Simulation summary

MgSb2I2 (P-3m1), temperature: 600, bands: hse06, carriers: holes, doping: 19
functional: strained cells' levels (r²SCAN, without spin-orbit coupling)
holes' deformation potential: 3.1 eV

Cd<sub>2</sub>Si<sub>2</sub>AsP<sub>3</sub> (C2)
functional: strained cells' levels (r²SCAN, without spin-orbit coupling)
holes' deformation potential: 0.9 eV

ordered Cd<sub>0.5</sub>Zn<sub>0.5</sub>Sb (P2<sub>1</sub>/c), temperature: 600, bands: hse06, carriers: holes, doping: 19
functional: strained cells' levels (r²SCAN, without spin-orbit coupling)
holes' deformation potential: 1.9 eV

Sr2CdSb2 (Cmc21), temperature: 600, bands: hse06, carriers: holes, doping: 19
functional: strained cells' levels (r²SCAN, without spin-orbit coupling)
holes' deformation potential: 1.7 eV

α-GeTe (R3m), temperature: 300, bands: hse06, carriers: holes, doping: 19
functional: strained cells' levels (r²SCAN, without spin-orbit coupling)
holes' deformation potential: 3.7 eV

CaPb<sub>4</sub>Se<sub>5</sub> (I4/mmm), temperature: 600, bands: hse06, carriers: holes, doping: 19
functional: strained cells' levels (r²SCAN, without spin-orbit coupling)
holes' deformation potential: 2.8 eV

CdZnSbAs (P2<sub>1</sub>/c)
functional: strained cells' levels (r²SCAN, without spin-orbit coupling)
holes' deformation potential: 1.5 eV

TlCuO (I-4m2), temperature: 300, bands: hse06, carriers: holes, doping: 19
functional: strained cells' levels (r²SCAN, without spin-orbit coupling)
holes' deformation potential: 1.3 eV

CuZn<sub>2</sub>Au<sub>3</sub>Si<sub>2</sub>Te<sub>8</sub> (P2)
functional: strained cells' levels (r²SCAN, without spin-orbit coupling)
holes' deformation potential: 0.7 eV

NaPb2LaSe4 (Imma), temperature: 600, bands: hse06, carriers: holes, doping: 19
functional: strained cells' levels (r²SCAN, without spin-orbit coupling)
holes' deformation potential: 2.1 eV

TiAuAl (F-43m), temperature: 300, bands: hse06, carriers: holes, doping: 19
functional: strained cells' levels (r²SCAN, without spin-orbit coupling)
holes' deformation potential: 1.4 eV

ZrIBr (R3m), temperature: 900, bands: hse06, carriers: holes, doping: 19
functional: strained cells' levels (r²SCAN, without spin-orbit coupling)
holes' deformation potential: 0.6 eV

rock-salt PbTe (Fm-3m)
functional: strained cells' levels (r²SCAN, without spin-orbit coupling)
holes' deformation potential: 2.8 eV

BaHgGeSe<sub>4</sub> (Ama2)
functional: strained cells' levels (r²SCAN, without spin-orbit coupling)
holes' deformation potential: 1.3 eV

CaPbSnTe<sub>3</sub> (Imm2), temperature: 600, bands: hse06, carriers: holes, doping: 19
functional: strained cells' levels (r²SCAN, without spin-orbit coupling)
holes' deformation potential: 2.3 eV

Te4S (P3221), temperature: 300, bands: hse06, carriers: holes, doping: 19
functional: strained cells' levels (r²SCAN, without spin-orbit coupling)
holes' deformation potential: 2.4 eV

Sn<sub>3</sub>As<sub>4</sub> (P-43m), temperature: 900, bands: hse06, carriers: holes, doping: 19
functional: strained cells' levels (r²SCAN, without spin-orbit coupling)
holes' deformation potential: 1.4 eV

Cu2TiSe3 (Pmmn), temperature: 600, bands: hse06, carriers: holes, doping: 19
functional: strained cells' levels (r²SCAN, without spin-orbit coupling)
holes' deformation potential: 1.6 eV

CsYTe2 (R-3m), temperature: 900, bands: hse06, carriers: holes, doping: 19
functional: strained cells' levels (r²SCAN, without spin-orbit coupling)
holes' deformation potential: 2.7 eV

LaAgSe2 (P-421m)
functional: strained cells' levels (r²SCAN, without spin-orbit coupling)
holes' deformation potential: 1.8 eV

Sc<sub>5</sub>Pt<sub>2</sub>Au<sub>3</sub>PbSn<sub>2</sub>Bi<sub>2</sub> (Imm2)
functional: strained cells' levels (r²SCAN, without spin-orbit coupling)
holes' deformation potential: 2.1 eV

K3WN3 (Cmcm), temperature: 600, bands: hse06, carriers: holes, doping: 19
functional: strained cells' levels (r²SCAN, without spin-orbit coupling)
holes' deformation potential: 2.8 eV

AgCuO2 (I41/a), temperature: 600, bands: hse06, carriers: holes, doping: 19
functional: strained cells' levels (r²SCAN, without spin-orbit coupling)
holes' deformation potential: 3.5 eV

SiC<sub>2</sub> (R-3m), temperature: 900, bands: hse06, carriers: holes, doping: 19
functional: strained cells' levels (r²SCAN, without spin-orbit coupling)
holes' deformation potential: 3.6 eV